Computed values

With r2SCAN meta-GGA, we obtain for La2RhZn5 (space group Cmcm, orthorhombic) a formation energy from the elements of -0.44 eV/atom. With r2SCAN meta-GGA, we obtain for NaVP2S6 (space group Fdd2) a me* of 32.00 m₀. Calculations on CH7N7O4 (space group P-1, triclinic) with r2SCAN+rVV10 yield a me* of 5.40 m₀. With r2SCAN meta-GGA, we obtain for Mg8Pt2Bi3 (space group Cmmm, orthorhombic) (remark: elastically unstable) a density of 6.60 g cm⁻³. Calculations on La3Ni2In3 (space group C2/m, monoclinic) with r2SCAN meta-GGA yield an absorption cross section per particle volume (C_abs/V) for a small sphere immersed in water, 400 to 700 nm of 17 μm²/μm³ and an absorption cross section per particle volume (C_abs/V) for a small sphere immersed in water, 700 to 1350 nm of 5.4 μm²/μm³. With r2SCAN+rVV10 shifted to the HSE06 gap, we obtain for K6MgS4 (space group P63mc, hexagonal) a direct absorption onset at α = 1 μm⁻¹ of 3.44 eV, a theoretical absorption onset energy minus bandgap of 0.07 eV, a direct absorption onset at α = 10 μm⁻¹ of 4.02 eV, a direct absorption coefficient at 589 nm of 0.00 per μm and a limiting efficiency of a 0.5-micrometre-thick solar cell based on the direct absorption spectrum of 1.5 %. Calculations on Rb2NaEuF6 (space group I4/m, tetragonal) with r2SCAN meta-GGA yield a ΔE_hull of 25 meV per atom, a cohesive energy of the solid of 4.37 eV/atom and a density of 4.32 g cm⁻³. Calculations on KH4F5 (space group I41/a) with r2SCAN meta-GGA yield a me* of 0.64 m₀. With r2SCAN meta-GGA, we obtain for Cs5Au4F (space group I4, tetragonal) a theoretical smallest direct gap including spin–orbit coupling (SOC) of 2.51 eV. Calculations on Hf3Zr2Sn (space group Cmmm, orthorhombic) with r2SCAN meta-GGA yield a formation energy from the elements of -0.19 eV/atom. With r2SCAN meta-GGA, we obtain for Sc2RhGa3 (space group Fmmm, orthorhombic) a dNN(Rh–Ga) of 2.48 angstrom, a dNN(Sc–Rh) of 2.89 angstrom and a dNN(Sc–Ga) of 2.94 angstrom. Calculations on LaRu2GeP (space group I4mm) with r2SCAN meta-GGA yield an absorption cross section per particle volume (C_abs/V) for a small sphere immersed in water, 400 to 700 nm of 13 μm²/μm³ and an absorption cross section per particle volume (C_abs/V) for a small sphere immersed in water, 700 to 1350 nm of 7.2 μm²/μm³. Calculations on Pt3TeS8 (space group R-3m) with r2SCAN+rVV10 yield an average volume per atom of 21.0 Å^3/atom. Calculations on YVFe2 (space group P4/mmm) with r2SCAN meta-GGA yield a principal EFG component Vzz at the Y site of -12.2 ×10²¹ V/m², an Y-site field-gradient asymmetry parameter of 0.00, a principal EFG component Vzz at the V site of 1.87 ×10²¹ V/m², a V-site field-gradient asymmetry parameter of 0.00, a magnitude of e²qQ/h at the V site of 2.35 MHz and a highest NQR transition frequency for V of 0.503 MHz. With r2SCAN meta-GGA, we obtain for Hf2Rh5Ge (space group Pbam, orthorhombic) an unscreened intraband plasma energy of 2.66 eV, an unscreened plasma energy (minimum over polarisation directions) of 2.07 eV, a lowest plasmon frequency of 14.13 eV, an opaque-surface solar absorptance α_sol of 47 %, a daylight transmission at 10 nm thickness of 17 % and a width of the hyperbolic region of 0.00 eV. Calculations on Rb2SrThO4 (space group P2/m) with r2SCAN meta-GGA yield a me* of 0.57 m₀.